Simulation summary

molybdenite (molybdenum disulphide) (P6$_{3}$/mmc), Se-H pair (Se$_{S}$–H$_{i}$), 2H polytype, at the measured lattice, charge +1, atom: Se with 3 Mo at 2.53 Å and 7 S at 3.08 to 3.20 Å, part of the defect by PBEsol ΔSCF on r2SCAN geometries (remark: such values missed their lab check, which had only other elements) -> Se 3d core-level shift with respect to Se_S in the 0 charge state 0.41 eV
zinc-blende ZnSe (F-43m), P on Se's site, charge -1, atom: Se with 4 Zn at 2.44 to 2.50 Å, 4.0 Å from the defect by HSE06 ΔSCF on r2SCAN geometries (remark: such values missed their lab check, which had only other elements) -> Se 3d BE shift vs. pristine crystal -0.41 eV
2H-tungsten diselenide (P6$_{3}$/mmc), Nb-H pair (Nb$_{W}$–H$_{i}$), 2H polytype, at the measured lattice, charge 0, atom: Se with 2 W at 2.53 Å and 1 Nb at 2.55 Å, 2.6 Å from the defect by PBEsol ΔSCF on r2SCAN geometries (remark: such values missed their lab check, which had only other elements) -> Se 3d BE shift vs. pristine crystal -0.23 eV